Simulation summary

Co(CO)2(NO) adsorbed on Al/Co-terminated CoAl(110) by rev-vdW-DF2 → N-O bond length within the adsorbate 1.16 Å